We ran LDA on a neutral Si-on-Ge antisite defect (SiGe) (site 1 of 3) in triclinic ordered Ge₀.₇₅Si₀.₂₅ (space group P1̄) (Ge-rich limit, 32-atom supercell) (remark: doubtful) and found that its energy of formation is 0.0 eV.
We ran SCAN on D03 Mg₃Pr (remark: not the ground state; doubtful) and found that its average DOS within approximately ±0.4 eV of the Fermi level is 1.443 states/eV per atom and its spin polarization near the Fermi level is 69.84 %.
When a (112̄0)-oriented surface of rhombohedral ordered HgS₀.₅Te₀.₅ (space group R3m) (slab thickness = 8.8 Å) is calculated with r²SCAN, the ionization potential is 5.4 eV.
When trigonal MoS₃SeTa (space group P3m1) is calculated with LDA, the average DOS within approximately ±0.4 eV of the Fermi level is 0.348 states/eV per atom.
We ran r²SCAN on a neutral Ca vacancy in CaCl2 (space group Fm-3m) (24-atom cell, Cl-rich) and found that its energy of formation is 2.2 eV.
When Ba4Zn3CdO4Se4 (space group Pm) is calculated with PBE, the theoretical density is 5.453 g/cm^3, the ⟨d_NN⟩ is 2.315 Å, the a is 7.200 Å, the unit-cell edge length b is 3.840 Å, the c is 13.67 Å and the conventional unit-cell parameter β is 94.00 degrees.
We ran PBE+D3(BJ) on rhombohedral AlCdInS₄ (space group R3m) and found that its formation enthalpy is -0.8 eV atom⁻¹.
When a (1 0 0)-oriented surface of orthorhombic ordered AlP₀.₂As₀.₈ (space group Imm2) (slab thickness = 6.0 Å) is calculated with PBE, the ionization potential is 5.4 eV.
We ran PBE on HfZr3 (space group P-6m2) (remark: doubtful: it includes the strain energy of another functional's geometry) and found that its formation enthalpy is 0.0 eV atom⁻¹.
We ran r²SCAN on a (0 0 1)-oriented surface of fcc Cu (slab thickness = 14.3 Å) and found that its average DOS within approximately ±0.2 eV of the Fermi level is 0.304 states/eV per atom.
We ran r²SCAN on tetragonal P₂S₂SeY₄ (space group P4̄2m) (remark: doubtful: it includes the strain energy of another functional's geometry) and found that its ΔH_mix relative to Y₄P₂Se₃ (P4̄3m) and Y₄P₂S₃ (P4̄3m) is -1.027 meV atom⁻¹.
When AlGa3SbAs3 (space group R3m) is calculated with GFN1-xTB (tight binding), the isotropic aggregate V_P is 4.282 km/s, the polycrystalline shear wave velocity is 2.200 km/s and the Debye temperature derived from elastic moduli is 252.2 K.